Calculated properties

r2SCAN with spin–orbit coupling run on C5H4O3 (P2_1/c) finished: VB spin splitting = 0.00 meV, valence-band spin-splitting constant = 0.00 eV Å, magnitude of the conduction-band spin splitting = 0.00 meV, spin-splitting parameter α of the conduction band = 0.00 eV Å